Simulation summary

Formula; Space group; System; Method; Remark; Result
PbGeCTe; -; sheet, +2% biaxial strain in its plane; LDA; doubtful; E_strained − E_unstrained 14.11 meV per atom
SnGe; #51; under uniaxial strain of +1.6% in the [100] direction; PET-OMAD-S (machine-learned potential); -; "E_strained − E_unstrained 1.417 meV per atom; uniaxial stress σ (positive in tension) 0.992 GPa"
TaNbSb2O10; #6; +1.5% (100) biaxial strain; PET-OMAD-S (machine-learned potential); -; "E_strained − E_unstrained 6.874 meV per atom; mean in-plane stress σ_∥ (positive = tensile) 5.421 GPa"
BaPd2PAs; #123; +3% biaxial (001) strain at constant perpendicular cell length; GGA-PBEsol; -; "E_strained − E_unstrained 17.96 meV per atom; mean in-plane stress σ_∥ (positive = tensile) 4.703 GPa"